First-principles data

With GFN1-xTB (tight binding), we obtain for gamma-CuI [F-43m] (external pressure of 2 GPa) a calculated direct gap E_g,dir of 2.732 eV. As measured, CuI (F-43m) at ambient pressure has a band gap of 2.94 eV (300 K, direct).